FeLiC2O6 (R-3) / AM05 (remark: not the ground state) / net magnetization: 0.5 Bohr magnetons per atom
iron zinc tin oxide (FeZnSn2O6) (R3) / HSE06 hybrid DFT / net magnetization: 0.4 Bohr magnetons per atom
Cu2Ag2EuNaGe4 (C222) / GGA-PBEsol / net magnetization: 0.7 Bohr magnetons per atom
iron bismuth lead oxide (FeBi2PbO6) (R3), R3 configuration, 100% heteroatomic pairs / GGA-PBEsol / net magnetization: 0.4 Bohr magnetons per atom
ScVO3 (Pnma), +1% uniaxial strain along [010], other dimensions held / r2SCAN+D3(BJ)-ATM / net magnetization: 0.4 Bohr magnetons per atom
barium samarium germanide (BaSmGe2) (Cmcm) / GGA-PBEsol / net magnetization: 1.5 Bohr magnetons per atom
CdMnSn intermetallic (P4/nmm) / GGA-PBEsol (remark: not the ground state) / net magnetization: 0.0 Bohr magnetons per atom
Mn3Fe2Ni (P3m1) / WC / net magnetization: 2.5 Bohr magnetons per atom